DFT results

We ran RPBE-D3//r2SCAN+rVV10 on hexafluoroacetylacetone (enol) adsorbed on fluorinated bixbyite Y2O3(111), with 3.1 bridging F per nm² (coverage 0.52 per nm², reacted: split into C5HO2F6 (on Y) and H (on O), 1 O-H bond opened) (remark: not checked against measurements; other products may be lower) and found that its E_ads for reactive adsorption from the gas phase (negative if exothermic) is -2.31 eV.

We ran ωB97M-V//r2SCAN+rVV10 on ZrCp(NMe2)3 adsorbed on Si0.5Ge0.5(100), with OH on each dimer's Si and H on its Ge, on alternate sides of the row (coverage 0.82 per nm², reacted: ZrC11H24N3 (with H from the surface, on O)) (remark: not checked against measurements; one random arrangement of the alloy; other products may be lower) and found that its E_ads for reactive adsorption from the gas phase (negative if exothermic) is -2.46 eV.